Ti3Mo2Ni intermetallic (P4/mmm, No. 123) was studied in r2SCAN, where its B0 equals 174 GPa.

WFeIr2 intermetallic (Pmmm, No. 47) was studied in r2SCAN, where its volume per atom equals 14.1 A^3/atom.

rhodium tin antimonide (Rh2SnSb) (Pmn21, No. 31) was studied in r2SCAN, where its DOS at EF equals 0.17 per eV per atom.

Within r2SCAN, Ag2NaAsO4 (I-42m, No. 121) is found to have a conduction-band density-of-states effective mass of 0.34 m_e, a conduction-band effective DOS at 300 K of 4.9e+18 cm⁻³, a valence-band hole effective mass of 5.3 m_e, a hole density-of-states effective mass of 11 m_e, a Nv at 300 K of 9.7e+20 cm⁻³ and a ΔE(VB1–VB2) of 0.00 eV.

lanthanum molybdenum oxide (La5Mo2O12) (P1, No. 1) was studied in HSE06, where its calculated band-gap energy equals 1.70 eV.

Within r2SCAN, BaSr2Sn6 intermetallic (P6/mmm, No. 191) is found to have a volume per atom of 34.1 A^3/atom.

yttrium rhodium phosphide (YRhP) (P213, No. 198) was studied in r2SCAN, where its reflectivity at 450 nm equals 53 %, its reflectivity at 550 nm equals 49 %, its reflectivity at 633 nm equals 50 % and its reflectivity at 650 nm equals 49 %.

Within r2SCAN, Sr4InSi (C2/c) is found to have a volume per atom of 38.3 A^3/atom.

Within r2SCAN+U+rVV10, VPb3Br2Cl6 (C2/m, No. 12) is found to have a magnetic moment of 0.00 μB per atom.

CaYS2 (P4/mmm) was studied in r2SCAN, where its unscreened intraband plasma energy equals 4.97 eV, its minimum unscreened ħω_p over polarizations equals 4.73 eV, its energy of the lowest plasmon mode equals 2.25 eV, its width of the transparent window on the high-energy side of the plasmon equals 1.76 eV, its −Re(ε)/Im(ε) at a wavelength of 633 nm equals 1.3 and its fraction of incident sunlight absorbed by an opaque specimen equals 43 %.

V3Mo(PO4)6 (P1) was studied in r2SCAN+U, where its Nv at 300 K equals 3.4e+20 cm⁻³, its energy offset ΔE to the next same-spin valence band equals 0.02 eV and its energy separation between the spin-up and spin-down valence-band maxima equals 1.27 eV.

Y2InSn3 intermetallic (Cmmm, No. 65) was studied in r2SCAN, where its DOS at EF equals 0.42 per eV per atom.

O (oxygen) (P42/mnm, No. 136) was studied in r2SCAN+rVV10, where its enthalpy of formation equals -0.08 eV/atom.

Within r2SCAN, Hf5Ni2Pt intermetallic (Ibam, No. 72) is found to have a density of states at the Fermi level with spin-orbit coupling of 0.95 per eV per atom and a cohesive energy with SOC of 6.08 eV/atom.

Ti2ReOs intermetallic (Fm-3m, No. 225) was studied in r2SCAN, where its Fermi-level DOS projected onto Ti 3d orbitals (per eV per Ti atom) equals 0.31, its Fermi-level DOS projected onto Re 5d orbitals (per eV per Re atom) equals 0.93 and its Fermi-level DOS projected onto Os 5d orbitals (per eV per Os atom) equals 0.72.

CuY2Ge2O8 (Cm, No. 8) was studied in r2SCAN shifted to the HSE06 gap, where its n(0) equals 1.85, its electronic dielectric constant equals 3.44, its optical constant n at 589 nm equals 1.88, its Δn (long-wavelength limit) equals 0.077, its 589 nm birefringence equals 0.086 and its νd equals 46.

Lu2V2O7 (P1) was studied in r2SCAN+U, where its density equals 6.11 g/cc.

MnICl (P21/c) was studied in r2SCAN+U+rVV10, where its magnetic moment equals 0.00 μB per atom.

rubidium indium neptunium bromide (Rb2InNpBr6) (P21/c, No. 14) was studied in HSE06, where its calculated smallest valence-to-conduction band separation at the same k-point equals 3.42 eV.

Within r2SCAN, Y3ScGa2 intermetallic (Ibam, No. 72) is found to have a volume per atom of 25.4 A^3/atom.

barium copper americium sulfide (BaCuAmS3) (Cmcm, No. 63) was studied in r2SCAN, where its abs(CQ) for Cu equals 9.82 MHz and its highest Cu NQR frequency equals 5.00 MHz.

Within r2SCAN, bcc neodymium is found to have a reflectivity at 450 nm of 56 %, a reflectivity at 550 nm of 55 %, a reflectivity at 633 nm of 58 % and a reflectivity at 650 nm of 58 %.

Within r2SCAN+rVV10, K3PS4 (potassium tetrathiophosphate) (Pnma, No. 62) is found to have a shear modulus of 11.9 GPa, an E-modulus of 30.2 GPa, a Poisson's ratio (μ) of 0.27, a density of 2.18 g/cc, a B of 22.2 GPa and a universal anisotropic index of 0.15.

Within r2SCAN, the 193Ir Mössbauer spectrum of SrSnIrO6 (P-31c) is found to have an Ir Mössbauer shift δ (w.r.t. Ir metal) of 0.90 mm/s.

Within r2SCAN, VNi5Pt6 intermetallic (Cmmm, No. 65) is found to have a Fermi-level DOS projected onto V 3d orbitals (per eV per V atom) of 0.72, a Fermi-level DOS projected onto Ni 3d orbitals (per eV per Ni atom) of 1.12 and a Fermi-level DOS projected onto Pt 5d orbitals (per eV per Pt atom) of 0.47.

Within r2SCAN, LaAgAs2 (Pbcm) is found to have an elastic tensor component C44 of 41.0 GPa, an elastic tensor component C55 of 40.9 GPa and an elastic tensor component C66 of 40.1 GPa.

Within r2SCAN, Cr2S3 (P-3) is found to have an electron effective mass of 0.80 m_e.

Within r2SCAN+rVV10, PuCl6 (R-3) is found to have an ab-plane effective electron mass of 22 m_e and an electron effective mass along [001] of 8.3 m_e.

Within r2SCAN, RhIr4 intermetallic (R-3m, No. 166) is found to have a mean Rh Bader volume of 13.3 Å³ and a mean Ir Bader volume of 14.3 Å³.

As measured, PbSe (Fm-3m) has a refractive index of 4.6 (at 3000 nm) and an electronic permittivity of 25.2 (298 K). PbSe (lead selenide) (P63mc, No. 186) was studied in r2SCAN+rVV10 shifted to the HSE06 gap, where its n(0) equals 3.70, its electronic dielectric constant equals 13.7, its optical constant n at 589 nm equals 4.86, its Δn (long-wavelength limit) equals 0.346, its 589 nm birefringence equals 0.583 and its optical absorption edge at 1 μm⁻¹ (direct transitions only) equals 0.75 eV.

Within r2SCAN+rVV10, yttrium iron telluride (Y6FeTe2) (P-62m, No. 189) is found to have a calculated energy gap including spin-orbit interaction of 0.00 eV.

cesium thallium oxide (CsTl5O8) (C2/m, No. 12) was studied in HSE06, where its calculated smallest valence-to-conduction band separation at the same k-point equals 1.31 eV, its calculated energy gap including spin-orbit interaction equals 1.24 eV and its calculated minimum vertical band gap in the presence of SOC equals 1.31 eV.